Calculated properties

At the HSE06 level, the (101) surface of La2NiAl4Ge2 in I4/mmm (4.1 Å film) shows a calculated energy gap of 0.0 eV.